Calculated properties

Compound; Case; Method; Remark; Result
wurtzite AlN; S_N–Zr_Al, charge -1, spin 1/2, about C1 symmetry, nucleus: Al with 4 N at 1.86 to 1.96 Å, 2.68 Å from the atom with the most spin; DD-PBE0 on HSE06 geometries; the ground state is unsure; "²⁷Al quadrupolar coupling constant -2.59 MHz; Voronoi spin population of the atom 0.041 electrons"
corundum (Al2O3); Ca_Al–Cl_O, charge +2, spin 1, about C1 symmetry, nucleus: Al with 6 O at 1.80 to 2.11 Å, 5.9 Å from the atom with the most spin; HSE06 hybrid DFT; the sign means little, as η is near 1; "²⁷Al quadrupolar coupling constant -6.14 MHz; EFG asymmetry parameter η 0.93"